First-principles data

* surface site with coordination number 5 on α-AlF3(01-12), reaction Al* + 3 F* + 3 SiH4(g) → Al vacancy + AlH3(g) + 3 SiH3F(g) at a top Al atom (originally bonded to 5 F), simulation cell with a 1.92 nm² cross-section parallel to the surface: r2SCAN+rVV10 (remark: this method missed its lab check on which materials etch) energy change of the overall reaction per etched atom 7.57 eV
* (0001) surface of fluorinated α-Al2O3, 10.2 F atoms/nm², reaction Al* + 3 F* + 2 Sn(acac)2(g) → Al vacancy + AlF(acac)2(g) + 2 SnF(acac)(g) at a top Al atom (originally bonded to 3 F and 3 O), rebuilt surface, 1.37 nm² simulation cell: rev-vdW-DF2//r2SCAN+rVV10 (remark: r2SCAN+rVV10 missed its lab check on which materials etch; the starting site has a lower form; the surface has many rebuilt forms, and lower ones may exist) energy change of the overall reaction per etched atom 2.64 eV